Computed values

copper cadmium tin sulphide (Cu2CdSnS4) [Fmm2] by r²SCAN → mean electron effective mass 0.08 m_e
Au3Na2KC6 [C2/m] by LDA → mean electron effective mass 0.31 m_e
BiAgF4 [P4/mmm] by vdW-DF3-opt2 → mean electron effective mass 0.50 m_e
ordered Ba0.5Sr1.5SnO4 [Cm] by MGGAC → mean electron effective mass 0.42 m_e
BiAs3Se6 [P21/m] by EV93 → mean electron effective mass 0.25 m_e
ordered Ge0.5Si0.5O2 [Pmmm] by LAK → mean electron effective mass 0.38 m_e
PoHgSe2 [C2/m], two-dimensional structure, number of layers: 4 by rVV10 (remark: doubtful: the gap is so narrow that the bands may be inverted) → mean electron effective mass 0.26 m_e
PbCl2F [I4/mmm] by MGGAC → mean electron effective mass 0.32 m_e
ordered Cs0.5K0.25Rb0.25Mg0.5Cd0.5Sb [Fmm2] by r²SCAN → mean electron effective mass 0.17 m_e
Ge3As2P [C2/m] by r2SCAN+rVV10 (remark: doubtful) → mean electron effective mass 0.40 m_e
ordered MgGe0.5Si0.5O3 [P21/c] by PBEsol+D3(BJ) → mean electron effective mass 0.46 m_e
ordered Ga0.4Al0.6P0.2As0.8 [R3m] by r²SCAN → mean electron effective mass 0.16 m_e